Calculated properties

Pd-Sn compound Pd13Sn2 (P-1), (100) face, film 9.0 angstroms in thickness | DFT-HSE06 | theoretical band gap 0.00 eV
MgZn2SSe2 (P3m1), (11-20) face, film 6.0 angstroms in thickness | DFT-HSE06 | theoretical band gap 3.30 eV
rubidium lithium rhodium bromide Rb2LiRhBr6 (P-3m1) | MS1 | theoretical band gap 2.24 eV
Cr-Ni-Rh compound CrNi2Rh (P4/mmm) | AM05 | theoretical band gap 0.00 eV